DFT results

r2SCAN run on IrB3 in P-6m2 finished: density of states within about 0.2 eV of the Fermi level = 0.366 states/eV per atom, mean Fermi velocity = 6.232 10⁵ m/s, Drude plasma energy (mean over directions) = 7.146 eV, Drude plasma energy (in the basal plane) = 5.260 eV, Drude plasma energy (along c) = 9.892 eV, resistivity times mean free path, ρλ (mean over directions) = 6.903 10⁻¹⁶ Ω m²
TPSS run on Ag2SnSe3 in Imm2 finished: density of states within about 0.2 eV of the Fermi level = 0.082 states/eV per atom
HSE06 run on MnIr2 in Cmmm, +2.4% uniaxial strain along [010] finished: density of states within about 0.2 eV of the Fermi level = 0.695 states/eV per atom, spin polarisation near the Fermi level = 27.46 %, largest spin moment on one atom = 4.085 μB, energy relative to the unstrained cell = 5.951 meV/atom, uniaxial stress, positive in tension = 5.675 GPa
WC run on ScPtCoIn in F-43m finished: density of states within about 0.2 eV of the Fermi level = 0.325 states/eV per atom, mean Fermi velocity = 5.646 10⁵ m/s, spin polarisation near the Fermi level = 49.59 %, largest spin moment on one atom = 1.143 μB
LDA run on TiNiAl2 in Cmcm finished: density of states within about 0.2 eV of the Fermi level = 0.550 states/eV per atom
HSE06 run on Bi2Sc2AlN5 in R3m finished: density of states within about 0.2 eV of the Fermi level = 0.107 states/eV per atom
r2SCAN run on Zr3MoCu2 in P4/mmm finished: density of states within about 0.2 eV of the Fermi level = 1.041 states/eV per atom, Drude plasma energy (mean over directions) = 4.040 eV, Drude plasma energy (in the basal plane) = 4.202 eV, Drude plasma energy (along c) = 3.693 eV, resistivity times mean free path, ρλ (mean over directions) = 11.28 10⁻¹⁶ Ω m², resistivity times mean free path, ρλ (in the basal plane) = 10.24 10⁻¹⁶ Ω m²
r2SCAN run on CuAl7 in Fmmm finished: density of states within about 0.2 eV of the Fermi level = 0.323 states/eV per atom